{"formula": "substrate-free Hf0.5Zr0.5O2 film 6 cation layers thick, cut parallel to the (101) plane of the tetragonal P42/nmc crystal", "case": "indexed on a 3.6 × 3.6 × 5.2 Å cell, Hf and Zr in alternate planes, with 2 H2O taken up on each face, doped with 1 Si for Hf per 45 Å² cell, dopants in the second cation layer at the face with the higher vacuum level before doping", "xc": "r2SCAN on r2SCAN+rVV10 geometries", "remark": "not checked against measurements", "reaction energy for Si doping from alpha-cristobalite, expelling monoclinic-phase HfO2 [eV per Si]": 0.564}
{"formula": "Pca2_1 ZrO2 (111) slab in vacuum (6 cation layers)", "case": "polar axis c, with 1 × (OH⁻ added on the positive face and H⁺ added on the negative face), doped with 1 Si for Zr per 46 Å² cell, dopants in the outermost cation layer at the polarization's positive face", "xc": "r2SCAN on r2SCAN+rVV10 geometries", "remark": "not checked against measurements", "reaction energy for Si doping from alpha-cristobalite, expelling monoclinic-phase ZrO2 [eV per Si]": 0.788}
{"formula": "a free-standing (100) film of 6 cation layers cut from β (C2/m) Ga2O3", "case": "indexed on a 12.2 × 3.0 × 5.8 Å cell, 2×1 cell, bare, doped with 1 Si for Ga and 1 N for O per 35 Å² cell, dopants in the middle layers", "xc": "r2SCAN+rVV10", "remark": "not checked against measurements", "solution energy (taking up α-cristobalite and NH3 and giving off β-Ga2O3 and H2O) [eV per Si]": 2.137, "magnitude of the doping-induced change in the vacuum-level step [eV]": 0.70}